Computed values

| crystal | system | functional | stretched Ta-F bond length in the TS geometry (bond breaking) [Å] | ν‡ (magnitude of the imaginary frequency, fixed slab) [cm^-1] | net Bader charge of the adsorbate at the transition state [e] | ΔZPE‡ (forward) [eV] |
|---|---|---|---|---|---|---|
| the reaction TaF5* → TaF4* + F* on Al-terminated Al3Ta(110) precovered with 2.9 C2H5 per nm² | 1.4 nm² cell | rev-vdW-DF2 | 2.42 | 65 | -2.32 | -0.02 |